Calculated properties

formula  space group  functional  energy separation between the two highest valence bands [eV]
monoclinic C4H5N2O3P  P2_1/c, monoclinic  r2SCAN+rVV10  0.00
AgCu2PS4  Pmn21  r2SCAN  0.25
orthorhombic Ho2Pb3S12Sn3  Pmc2_1, orthorhombic  r2SCAN  0.00
triclinic C4F2O2Tl  P-1, triclinic  r2SCAN  0.02